First-principles data

When TeO2 (P62) is calculated with r2SCAN meta-GGA, the calculated band gap Eg is 2.93 eV. Measurements on TeO2 (α, P41212) find an optical gap of 3.75 eV.
When I2V (Pnnm) is calculated with HSE06 hybrid DFT, the calculated band gap Eg is 2.93 eV.
When Ga2IrPtY (P4/nmm) is calculated with DFT (PBE), the calculated band gap Eg is 0.00 eV.
We ran HSE06 hybrid DFT on AgF4MoO2 (P-1) and found that its calculated band gap Eg is 2.53 eV.
When AlNbNi6 (P4/mmm) is calculated with r2SCAN meta-GGA, the calculated band gap Eg is 0.00 eV.
When CN2Ta2 (P-3m1) is calculated with HSE06 hybrid DFT, the calculated band gap Eg is 1.16 eV.
We ran GW (G0W0@r2SCAN) on BLiO8S2 (Pc) and found that its calculated band gap Eg is 10.58 eV.
When Zr2TiI6 (P21/m) is calculated with HSE06 hybrid DFT, the calculated band gap Eg is 0.75 eV.